## gas-phase oxidative addition Ru(cod)(CO)2 + SiH2Cl2 → Ru(SiH2Cl)(cod)Cl(CO)2, cod: 1,5-cyclooctadiene
ωB97X-D3(BJ) results
q_Hirshfeld(Ru) in the first reactant: 0.24 e
bond distance d(Si–Cl) (reactant 2, reacting bond): 2.04 Å
Mayer bond order of the reacting Si-Cl bond in the second reactant: 1.18
silicon partial charge in reactant 2 (Hirshfeld scheme): 0.35 e

## gas-phase oxidative addition Ru(dmbd)(CO)2 + GeH4 → RuH(GeH3)(dmbd)(CO)2, dmbd: 2,3-dimethylbutadiene
ωB97X-D3(BJ) results
q_Hirshfeld(Ru) in the first reactant: 0.30 e
bond distance d(Ge–H) (reactant 2, reacting bond): 1.53 Å
Mayer bond order of the reacting Ge-H bond in the second reactant: 0.96
germanium partial charge in reactant 2 (Hirshfeld scheme): 0.24 e

## the gas-phase addition RuO4 + HF → RuO3(OH)F
ωB97X-D3(BJ) results
q_Hirshfeld(Ru) in the first reactant: 1.07 e
bond distance d(H–F) (reactant 2, reacting bond): 0.93 Å
Mayer bond order of the reacting H-F bond in the second reactant: 0.97